{"compound": "Nb2PtS8Sn", "space_group": "Pm", "method": "DFT (LDA)", "density of states N(E) averaged over approximately E_F ± 0.4 eV [states/eV per atom]": 0.351}
{"compound": "Sr3Ni4Cu4", "space_group": "I-42m", "method": "HISS", "density of states N(E) averaged over approximately E_F ± 0.4 eV [states/eV per atom]": 0.194}
{"compound": "AlBaOSr2", "space_group": "Pmmm", "system": "neutral Sr-site vacancy, 30-atom host supercell", "method": "HISS", "density of states N(E) averaged over approximately E_F ± 0.4 eV [states/eV per atom]": 0.577}
{"compound": "In2Mg3Zn", "space_group": "P4/mmm", "system": "neutral Mg on the In site, 24-atom host supercell", "method": "r2SCAN+D3(BJ)", "density of states N(E) averaged over approximately E_F ± 0.4 eV [states/eV per atom]": 0.365}
{"compound": "Ca2Pd2Si", "space_group": "Fdd2", "method": "DFT-HSE06", "density of states N(E) averaged over approximately E_F ± 0.4 eV [states/eV per atom]": 0.277}
{"compound": "CaPd12", "space_group": "P6/mmm", "method": "DFT-r2SCAN", "density of states N(E) averaged over approximately E_F ± 0.4 eV [states/eV per atom]": 1.321}
{"compound": "Al2La3", "space_group": "P4/mbm", "system": "La-site Ca (6-fold site), sublattice concentration 1/18", "method": "r2SCAN+SOC", "density of states N(E) averaged over approximately E_F ± 0.4 eV [states/eV per atom]": 1.102}
{"compound": "AuAsTe", "space_group": "Pnma", "system": "neutral Te vacancy, 24-atom cell", "method": "SOGGA", "density of states N(E) averaged over approximately E_F ± 0.4 eV [states/eV per atom]": 0.361}
{"compound": "GaInTi2", "space_group": "P4/mmm", "system": "neutral Ti-site vacancy, 32-atom host supercell", "method": "HISS", "density of states N(E) averaged over approximately E_F ± 0.4 eV [states/eV per atom]": 0.417}
{"compound": "HfOsAs", "space_group": "P31m", "method": "DFT-r2SCAN", "density of states N(E) averaged over approximately E_F ± 0.4 eV [states/eV per atom]": 0.427}
{"compound": "VO2", "space_group": "Cmcm", "method": "DFT-PBEsol", "density of states N(E) averaged over approximately E_F ± 0.4 eV [states/eV per atom]": 0.430, "spin polarization near the Fermi level [%]": 86.92, "max. atomic spin moment m_s [Bohr magnetons]": 1.545}
{"compound": "iron distannide (FeSn2)", "space_group": "Fmmm", "method": "DFT-r2SCAN", "density of states N(E) averaged over approximately E_F ± 0.4 eV [states/eV per atom]": 0.407, "max. atomic spin moment m_s [Bohr magnetons]": 2.512, "expt.": "FeSn2 (tetragonal, I4/mcm): ordered moment = 1.6 μB (for Fe, neutron diffraction)"}